* monoclinic Al$_{3}$Pt$_{2}$Sr$_{2}$(0 0 1) slab (C2/m, monoclinic), thickness t = 12.9 Å: r2SCAN+SOC (remark: doubtful) mean density of states in a window of roughly ±0.2 eV centred on E$_{F}$ 0.342 states/eV per atom
* rhombohedral Cu$_{2}$Ni$_{2}$Ru(11$\bar{2}$0) slab (R$\bar{3}$m, rhombohedral), thickness t = 5.1 Å: WC mean density of states in a window of roughly ±0.2 eV centred on E$_{F}$ 1.382 states/eV per atom
* rhombohedral P$_{2}$SbSn$_{4}$(11$\bar{2}$0) slab (R$\bar{3}$m, rhombohedral), thickness t = 10.2 Å: r²SCAN mean density of states in a window of roughly ±0.2 eV centred on E$_{F}$ 0.318 states/eV per atom
* rhombohedral Ir (R$\bar{3}$m, rhombohedral): WC mean density of states in a window of roughly ±0.2 eV centred on E$_{F}$ 1.054 states/eV per atom, average v$_{F}$ 5.435 10⁵ m/s
* Ba3Ga2, (110) film, about 12 Å thick, with Eu for the outermost Ba: HSE06 mean density of states in a window of roughly ±0.2 eV centred on E$_{F}$ 0.610 states/eV per atom, spin polarisation in the vicinity of the Fermi level 9.78 %, largest local spin magnetic moment μ$_{spin}$ 7.059 Bohr magnetons
* rhombohedral Al$_{4}$CoPt$_{2}$(0001) slab (R$\bar{3}$m, rhombohedral), thickness t = 6.8 Å: r²SCAN (remark: doubtful: the average over energy may be far from the value at the Fermi level itself, and can even change the other way) mean density of states in a window of roughly ±0.2 eV centred on E$_{F}$ 0.211 states/eV per atom
* tetragonal CuGaNSr(1 0 0) slab (P4/nmm, tetragonal), thickness t = 7.5 Å: HSE06 (remark: doubtful) mean density of states in a window of roughly ±0.2 eV centred on E$_{F}$ 0.199 states/eV per atom
* RuRhPtAl3 (Amm2), (010) surface, 4.2 Å film: r²SCAN mean density of states in a window of roughly ±0.2 eV centred on E$_{F}$ 0.551 states/eV per atom